Calculated properties

1. CsPbInBr4Cl2 (C2, #5): DFT-HSE06 (remark: doubtful: it includes the strain energy of another functional's geometry) energy relative to the composition-weighted average of CsPbInCl6 and CsPbInBr6 in their P312 forms 0.075 meV/atom
2. LiAlH4 (I4_1/a, #88), (001) face, 5.2 Å slab: DFT-HSE06 ionization potential (IP) 7.23 eV
3. SnPt3S3Se5 (Pm, #6), neutral S vacancy defect (next to 1 Pt and 2 Sn), 24-atom host supercell: HSE06+D3(BJ) calculated widest gap in the density of states around EF 0.885 eV, calculated E_LUMO − E_HOMO 0.885 eV
4. TiCu2Ag2Al (Amm2, #38): LAK (remark: doubtful: it includes the strain energy of another functional's geometry) energy relative to the composition-weighted average of TiCu4Al and TiAg4Al in their Cmmm forms 44.19 meV/atom
5. La2NBi, (100)-oriented slab, ~7 Å thick, outermost La replaced by In: DFT-r2SCAN calculated electronic band gap 0.00 eV
6. rock-salt KBr (Fm-3m), (001) surface, 19.7 Å film: DFT-HSE06 calculated smallest direct gap 5.502 eV; vs expt.: bulk KBr (rock salt, Fm-3m): band gap 7.4 eV (mostly low-temperature values)
7. TiAuAl (F-43m), (110) surface, 6.4 Å film: r2SCAN+SOC work function 4.23 eV
8. Y3GaSe6 (Cmc2_1, #36): DFT-PBEsol ΔHf -1.57 eV per atom
9. Ti2Ni, (101)-oriented slab, film thickness ~14 Å, {310}-oriented with respect to the parent cubic axes, Zr in place of the outermost Ti: DFT-HSE06 calculated electronic band gap 0.00 eV
10. CuInTe2 (Pmn21), neutral Cu-on-Te antisite (next to 3 Cu and 1 In), 32-atom cell: DFT-PBEsol calculated E_LUMO − E_HOMO 0.000 eV
11. La5Y3Bi4As2Te2 (Cm, #8): HSEsol density of states N(E) averaged over approximately EF ± 0.4 eV 0.285 states/eV per atom
12. Ba3CaGe2O8 (P-3m1, #164), Cl atom occupying an O lattice site (2-fold site), site fraction 1/16: SevenNet-l3i5 (machine-learned potential) substitutional energy 2.22 eV
13. BaIrGe3 (I4mm, #107): optB88-vdW density of states N(E) averaged over approximately EF ± 0.4 eV 0.387 states/eV per atom
14. Ru6Pt (C2/m, #12): DFT-PBEsol minimum nearest-neighbour distance 2.628 Å
15. Sc4RuAg3 (P4/mmm, #123): DFT-PBEsol density of states N(E) averaged over approximately EF ± 0.2 eV 0.778 states/eV per atom, Voigt–Reuss–Hill shear modulus 39.11 GPa, Hill-averaged Young's modulus 104.2 GPa, elastic modulus C11 157.7 GPa, elastic modulus C12 72.40 GPa, elastic modulus C13 86.72 GPa
16. ScAgAs2 (P4/nmm, #129), (101) face, 10.7 Å slab: DFT-r2SCAN avg. NN distance rNN 2.667 Å, slab thickness d between the centres of the outermost atoms 9.531 Å, minimum nearest-neighbour distance 2.570 Å
17. Pd3Pb2Te2 (Pmmn, #59): DFT-PBEsol density of states N(E) averaged over approximately EF ± 0.4 eV 0.338 states/eV per atom
18. NiAs-type PtSn, Hf atom occupying a Sn lattice site, site fraction 1/16: DFT-HSE06 substitutional energy -0.86 eV
19. In2CrAlO6 (R3, #146): DFT-r2SCAN bulk modulus B 195 GPa
20. Y2Au2Sn (P4_2/mnm, #136), (101) face, 10.7 Å slab: PET-MAD-S 1.6 (machine-learned potential) surface energy per unit area 1.03 J m⁻²
21. beta-CuCNS (P6_3mc, #186), Sb atom occupying a Cu lattice site, site fraction 1/8: DFT-PBEsol substitutional energy 2.80 eV
22. AlInB4N2Sb4 (Cm, #8): HISS calculated electronic band gap 0.00 eV
23. Pb3ZnSTeSe2 (Amm2, #38): PET-OMAD-S (machine-learned potential) θD from the mean sound velocity 145.7 K
24. La2Au3Cu (Pmm2, #25): DFT-r2SCAN unit-cell edge length a 3.811 Å, b-axis length 4.578 Å, lattice parameter c 8.091 Å